Simulation summary

orthorhombic ordered Ta0.5Nb0.5N (Imm2)
functional: PET-MAD-S 1.6+D3(BJ) (machine-learned potential)
bulk modulus K: 299 GPa

triclinic Re2Se4Cl5 (P1)
functional: rev-vdW-DF2
effective mass of electrons: 2.56 m_0